A Cl atom (bonded to Mo; 2.4 Å above the adsorbate-free surface's top heavy atom) of intact adsorbed MoOCl4 on pristine monoclinic HfO2(-111) (0.76 nm⁻² coverage) was studied in HSE06 ΔSCF on r2SCAN+rVV10 geometries (remark: not checked against measurements), where its Cl 2p3/2 binding energy shift relative to Cl bonded to Mo in gas-phase MoOCl4 equals -1.47 eV.